Q: What does r2SCAN ΔSCF on r2SCAN+rVV10 geometries give for a surface Ru atom (bonded to O and 9 Ru, and to C of the adsorbate; 1.1 Å below the adsorbate-free surface's top heavy atom; one of 2 alike) beside intact adsorbed 3-hexyne on Ru(0001) with a quarter monolayer of atomic oxygen adsorbed at hcp hollows in a (2×2) arrangement (areal coverage of 0.99 per square nanometer) (remark: its lab check passed, but had no case like this)?
A: The Ru 3d5/2 BE (vs. EF, one-point calibration to experiment) is 280.11 eV, the ΔEB(Ru 3d5/2) relative to the substrate line is 0.11 eV, the Ru 3d5/2 initial-state shift vs. the substrate line is 0.11 eV and the screening component of the substrate-referenced ruthenium 3d5/2 binding-energy shift is 0.00 eV.